Compound; Case; Functional; Remark; Result
AlMe3 adsorbed on chlorinated α-Al2O3(0001), with 5.1 terminal Cl and 5.1 bridging OH per nm²; coverage 0.73 per nm², intact; r2SCAN+rVV10; "not checked against measurements; counts from the monomer, though the vapour can be largely dimers; at best metastable, as a reacted form is lower in r2SCAN+rVV10"; adsorption energy (negative if bound) -0.54 eV
atomic Cl adsorbed on fluorinated monoclinic HfO2(001), with 7.6 bridging F per nm²; coverage of 0.95 nm⁻²; r2SCAN+rVV10; "not checked against measurements; one of several forms of this termination; the surface is metastable, as it has a lower form"; "adsorption energy (negative if bound) -1.20 eV; adsorption energy (against half a free Cl2 molecule) 0.11 eV"
SiH2(NEt2)2 adsorbed on Si(100)-(2×1), with one OH and one H on each dimer, and every OH on the same side of the row; non-dissociative adsorption, θ = 0.42 nm⁻²; r2SCAN+rVV10; not checked against measurements; adsorption energy (negative if bound) -0.80 eV
HfCl4 precursor or reactant on an unpassivated monoclinic ZrO2(-111) surface; non-dissociative adsorption, θ = 0.75 nm⁻²; r2SCAN+rVV10; "not checked against measurements; partly dissociated, with a bond stretched by over 18%"; adsorption energy (negative if bound) -3.42 eV
EtOH adsorbed on bare β-Mo2N(001); non-dissociative adsorption, θ = 0.69 nm⁻²; vdW-DF2; "the same calculation in r2SCAN+rVV10 missed its lab check; the surface is metastable, as it has a lower form"; adsorption energy (negative if bound) -0.89 eV
BHI2/Mo(321) adsorption system; -; RPBE//rev-vdW-DF2; "the same calculation in rev-vdW-DF2 missed its lab check; some starts fell apart, so it may be short-lived"; "adsorption energy (negative if bound) -0.53 eV; formation energy (against HI(g), BH3(g) and H2(g)) -1.68 eV"
CH3N(CH3)CH2C(CH3)O adsorbate on the Ni/Si-terminated NiSi(111) facet; -; RPBE//rev-vdW-DF2; the same calculation in rev-vdW-DF2 missed its lab check; "adsorption energy (negative if bound) -0.98 eV; formation energy (against CH4(g), H2O(g), NH3(g) and H2(g)) 5.39 eV"
toluene adsorbed on α-cristobalite SiO2(101) with 4.9 single silanols per nm²; non-dissociative adsorption, θ = 0.61 nm⁻²; rev-vdW-DF2//r2SCAN+rVV10; the same calculation in r2SCAN+rVV10 missed its lab check; adsorption energy (negative if bound) -0.57 eV
GaEt3 adsorbed on bare Si0.5Ge0.5(100), with buckled dimers (p(2×2)); non-dissociative adsorption, θ = 0.82 nm⁻²; RPBE-D3//r2SCAN+rVV10; "the same calculation in r2SCAN+rVV10 missed its lab check; one random arrangement of the alloy; at best metastable, as a reacted form is lower in r2SCAN+rVV10"; adsorption energy (negative if bound) -0.88 eV
H2 adsorbed on Si-terminated tetragonal MoSi2(112) precovered with 16.9 Si per nm²; 1.24 nm² cell; rev-vdW-DF2; "this method missed its lab check on clean surfaces; the surface itself rearranges; the layer rearranges into a lower form than its reference; the layer has a lower arrangement that the search missed"; "adsorption energy (negative if bound) -0.08 eV; change in adsorption energy from the clean surface (positive if weaker) -0.02 eV"
adsorbed CH3CHO on the Ni-terminated (100) surface of δ-Ni2Si (axis convention b < a < c); -; RPBE//rev-vdW-DF2; the same calculation in rev-vdW-DF2 missed its lab check; "adsorption energy (negative if bound) -0.34 eV; formation energy (against CH4(g), H2O(g) and H2(g)) 2.37 eV"
adsorbed CH3NH2 on Si-terminated tetragonal WSi2(112); -; r2SCAN+rVV10//rev-vdW-DF2; the same calculation in rev-vdW-DF2 missed its lab check; "adsorption energy (negative if bound) -1.46 eV; formation energy (against CH4(g), NH3(g) and H2(g)) -0.31 eV"
MoF6 adsorption on chlorinated rutile-phase TiO2(110) (2.6 Cl_t and 2.6 Cl_br per nm²); non-dissociative adsorption, θ = 0.87 nm⁻²; rev-vdW-DF2//r2SCAN+rVV10; "not checked against measurements; depends on the slab's thickness"; adsorption energy (negative if bound) -0.58 eV
XeF2 adsorbed on a free monolayer of MoS2, with one top S in 16 missing; coverage 0.72 per nm², intact; ωB97M-V//r2SCAN+rVV10; "not checked against measurements; at best metastable, as a reacted form is lower in r2SCAN+rVV10"; adsorption energy (negative if bound) -0.39 eV
CO/Pt(111) adsorption system; -; r2SCAN+rVV10//rev-vdW-DF2; the same calculation in rev-vdW-DF2 missed its lab check; "adsorption energy (negative if bound) -2.15 eV; formation energy (against CH4(g), H2O(g) and H2(g)) 0.92 eV"
atomic F adsorbed on bare C54-TiSi2(001); coverage 0.64 per nm²; RPA@PBEsol//r2SCAN+rVV10; "not checked against measurements; the thin slab distorts; the surface is metastable, as it has a lower form"; adsorption energy (negative if bound) -4.95 eV
AlH3(N(CH3)3) adsorbed on Al/Ni-terminated NiAl(110) precovered with 1.2 iPr-amd per nm²; 1.64 nm² cell, iPr-amd: N,N'-diisopropylacetamidinate; RPBE//rev-vdW-DF2; the same calculation in rev-vdW-DF2 missed its lab check on clean surfaces; adsorption energy (negative if bound) -0.30 eV
ZnF2/Ru(0001) adsorption system; -; optB88-vdW//rev-vdW-DF2; the same calculation in rev-vdW-DF2 missed its lab check; "adsorption energy (negative if bound) -1.88 eV; formation energy (against Zn(s), HF(g) and H2(g)) -1.57 eV"
adsorption of SiH2Cl2 on bare hexagonal La2O3(0001); non-dissociative adsorption, θ = 0.83 nm⁻²; r2SCAN+rVV10; "not checked against measurements; at best metastable, as a reacted form is lower in r2SCAN+rVV10"; adsorption energy (negative if bound) -1.34 eV
SiF4* on Si-terminated NbSi2(10-12); -; optB88-vdW//rev-vdW-DF2; the same calculation in rev-vdW-DF2 missed its lab check; "adsorption energy (negative if bound) -0.30 eV; formation energy (against HF(g), SiH4(g) and H2(g)) -5.66 eV"
AlMe2Cl adsorbed on a free monolayer of h-BN; coverage 0.74 per nm², intact; r2SCAN+rVV10; "not checked against measurements; counts from the monomer, though the vapour can be largely dimers"; adsorption energy (negative if bound) -0.61 eV
SiH2(NHtBu)2 adsorbed on amorphous Si3N4 with 4.3 NH2 and 4.3 NH per nm²; non-dissociative adsorption, θ = 0.43 nm⁻²; r2SCAN+rVV10 in VASP; "not checked against measurements; one small patch, and a learned potential made the glass; the surface is metastable, as it has a lower form"; adsorption energy (negative if bound) -0.96 eV
dicobalt hexacarbonyl tert-butylacetylene adsorbed on bare Ge(100), with buckled dimers (p(2×2)); non-dissociative adsorption, θ = 0.78 nm⁻²; r2SCAN+rVV10; "this method missed its lab check; partly dissociated, with a bond stretched by over 18%"; adsorption energy (negative if bound) -1.71 eV
CH3 adsorbed on Al/Sc-terminated Al3Sc(111) precovered with 13.8 Al per nm²; 1.16 nm² cell; r2SCAN+rVV10//rev-vdW-DF2; the same calculation in rev-vdW-DF2 missed its lab check on clean surfaces; "adsorption energy (negative if bound) -1.92 eV; change in adsorption energy from the clean surface (positive if weaker) 0.14 eV"